Simulation summary

Calculations on monoclinic Au₆Pd₂Ta (space group C2/m) with r²SCAN yield a perceptual lightness L* of 81, an a* (CIELAB colour) of -2, a b* value of -5 and a chroma (C*ab) of 5.

Calculations on orthorhombic AgAl₄ (space group Immm) with r²SCAN yield a perceptual lightness L* of 92, an a* (CIELAB colour) of 0.00, a b* value of -1 and a chroma (C*ab) of 1.

Calculations on tetragonal Al₄AuBa₂Ge₃ (space group P4̄m2) with r²SCAN yield a perceptual lightness L* of 79, an a* (CIELAB colour) of -1, a b* value of 0.00 and a chroma (C*ab) of 1.

Calculations on orthorhombic La₄NSe₂Te (space group Cmcm) with r2SCAN+rVV10 yield a perceptual lightness L* of 49, an a* (CIELAB colour) of 6, a b* value of -4 and a chroma (C*ab) of 7.

Calculations on PdPtTe4 (space group P2/m) with r2SCAN+rVV10 yield a perceptual lightness L* of 87, an a* (CIELAB colour) of -1, a b* value of 2 and a chroma (C*ab) of 2.

With r²SCAN, we obtain for orthorhombic In₃Nb₁₂Pt (space group Pmmm) a perceptual lightness L* of 83, an a* (CIELAB colour) of 1, a b* value of 4 and a chroma (C*ab) of 4.

Calculations on Zr4C2BiSb (space group P-6m2) with r²SCAN yield a perceptual lightness L* of 76, an a* (CIELAB colour) of -1, a b* value of 6 and a chroma (C*ab) of 7.

With r²SCAN, we obtain for tetragonal CaMgY₂ (space group P4/mmm) a perceptual lightness L* of 80, an a* (CIELAB colour) of 1, a b* value of 2 and a chroma (C*ab) of 2.